Computed values

Eu₃GeS₄Br₂ in P31m, No. 157
functional: r2SCAN+rVV10
largest atomic moment: 6.80 μB
magnetisation: 0.85 T
lead of parallel spins over the best other order: 4 meV per magnetic atom

rhombohedral Cr2S3 in R-3
functional: r2SCAN+rVV10
density: 3.93 g/cm³
energy above competing phases: -55 meV/atom
cohesive energy: 4.40 eV/atom
observed: density 3.92 g/cm³ (rhombohedral, theoretical density); Cr2S3 (phase not stated): cohesive energy 4.05 eV per atom (heats of formation)